1. InGaZnO$_4$ (amorphous, quench rate = 270 K/ps), Ga atom (bonded to 4 O at 1.83 to 1.85 Å), quenched, defect-free, sample ID 1: r2SCAN with semicore states (remark: such values missed their lab check; a learned potential made the glass) ⁷¹Ga C_Q -15.8 MHz